Task: estimate the PW91 result for a neutral Sn monovacancy in KAu4Sn2 in I4/mcm, tetragonal (vs. pure elements, 28 atoms/cell) (remark: doubtful: it includes the strain energy of another functional's geometry).
Answer: energy of formation 1.4 eV